Calculated properties

Crystal  Space group  System  Theory  Remark  Result
SbB7N8  Amm2  -  GFN1-xTB (tight binding)  -  cell volume per atom 10.5 Å3/atom
Hf2MoCN2  P3m1  -1.5% biaxial strain in the (0001) plane, other dimensions held  DFT-PBEsol  -  calculated bandgap energy 0.00 eV
aluminium tantalate  Cmmm  at 6 GPa  GW (G0W0@PBE)  -  calculated bandgap energy 3.55 eV
macedonite (PTO)  -  -1.2% biaxial strain in the (001) plane  GW (G0W0@PBE)  -  calculated bandgap energy 3.32 eV
barium lead hafnium oxide (BaPbHf2O6)  P4/mmm  -1.6% biaxial strain in the (001) plane  DFT-PBEsol  -  calculated bandgap energy 3.46 eV
ScYSi2O7  C2  -  DFT (LDA)  doubtful: it includes the strain energy of another functional's geometry  formation energy per atom -3.59 eV per atom
InAl5N5As  P3m1  -  rVV10  -  ρ 4.117 g cm⁻³; avg. NN distance r_NN 1.954 angstrom; a 3.276 angstrom; c 17.12 angstrom; In-site bond length averaged over the 3 nearest neighbours 2.122 angstrom
hafnium zirconium oxide (HfZr3O8)  Amm2  -3% biaxial strain in the (001) plane, other dimensions held  PW91  -  calculated lowest direct bandgap 4.325 eV
Ni2SbBr  P-6m2  -  DFT-PBEsol  -  formation energy per atom -0.07 eV per atom
yttrium gallium nitride (YGa2N3)  Immm  -  DFT-r2SCAN  -  calculated lowest direct bandgap 1.399 eV
AgLiH2O2  Pm  at 12 GPa  DFT-PBEsol  doubtful  D(E) averaged from about 0.2 eV below to about 0.2 eV above E_F 0.031 states/eV per atom
niobium tungsten molybdenum carbide (NbW4MoC6)  P-6m2  -1% biaxial strain in the (0001) plane  DFT-PBEsol  -  a 2.888 angstrom; c 17.07 angstrom; ρ 13.42 g cm⁻³; avg. NN distance r_NN 2.177 angstrom; minimum distance from W to its nearest neighbors 2.155 angstrom; first-shell W bond distance (max.) 2.201 angstrom